Calculated properties

Q: What does r2SCAN+rVV10 give for Li2MoO3S [Pmn21]?
A: The density is 2.80 g/cm³, the energy above competing phases is 122 meV/atom and the cohesive energy is 4.90 eV/atom.

Task: estimate the r²SCAN result for L12 TiIr3 [Pm-3m].
Answer: resistivity at 300 K 13.2 μΩ cm

Task: estimate the r2SCAN+rVV10 result for RbSe [P-62m].
Answer: static dielectric constant 5.4

Q: What does r²SCAN give for Ga₂ZnS₄ [P-42m]?
A: The volume is 20.7 Å³/atom.

Task: estimate the a calculation of effective masses (r2SCAN on HSE06+D3's structure, without spin-orbit coupling) result for GaInS₃ [Cmc2₁].
Answer: mean hole mass 0.90 mₑ, density-of-states mass of the electrons 0.25 mₑ, electron mass in the lightest direction 0.24 mₑ, electron mass in the heaviest direction 0.28 mₑ, electrons' distance to the next band at their edge 0.48 eV and density-of-states mass of the holes 3.62 mₑ

Q: What does r2SCAN+rVV10 give for Sr5Sn3 [I4/mcm]?
A: The calculated band gap is 0.00 eV.

Q: What does r²SCAN give for AgNi₃N [Pm-3m]?
A: The spin polarisation of the current is 2 %, the lowest plasma frequency of any direction is 3.62 eV, the highest plasma frequency of any direction is 3.62 eV, the resistivity times mean free path is 12.0 10⁻¹⁶ Ω m², the resistivity times mean free path, along the best axis is 12.0 10⁻¹⁶ Ω m² and the resistivity times mean free path, along the worst axis is 12.0 10⁻¹⁶ Ω m².

Task: estimate the r2SCAN+rVV10 result for Ga₃LiNa₂Te₆ [I4/mcm].
Answer: calculated band gap 0.40 eV

Q: What does r2SCAN, for the best-conducting or the mean polarisation give for BiBa₂Sb₂ [Immm]?
A: The energy of the lowest plasmon for the best-conducting or the mean polarisation is 10.52 eV.

Q: What does isotropic Eliashberg theory in PBEsol give for TaBeB [P-6m2]?
A: The superconducting temperature by isotropic Eliashberg theory is 0.0 K.

Task: estimate the r²SCAN result for AgTlNa₂F₆ [R3].
Answer: formation energy -2.23 eV/atom

Task: estimate the r2SCAN+rVV10 result for SrCsPSeS₃ [Pnma].
Answer: volume 27.5 Å³/atom